Q: What does DFT-PBEsol give for MnFeAu₄Pd₃ (P1̄) (P1̄-type order, 67% pairs of dissimilar atoms)?
A: The mean density of states in a window of roughly ±0.4 eV centred on EF is 0.557 states/eV per atom, the DOS spin polarization near EF is -42.49 %, the maximum spin magnetic moment on a single atom is 3.953 μ_B and the energy relative to the Cm ordering is -1.203 meV per atom.

Q: What does DFT-r2SCAN give for GdPt3Ge (P4mm)?
A: The bulk modulus is 132 GPa.

Q: What does PBEsol+SOC give for TiCo (Pm3̄m) (biaxial ε∥ = +1%, (110) plane)?
A: The mean density of states in a window of roughly ±0.2 eV centred on EF is 1.171 states/eV per atom, the maximum spin magnetic moment on a single atom is 0.711 μ_B and the maximum absolute m_orb over all atomic sites is 0.027 μ_B.

Q: What does DFT-r2SCAN give for MgIn2Se4 (P-42m)?
A: The theoretical electronic band gap is 1.6 eV.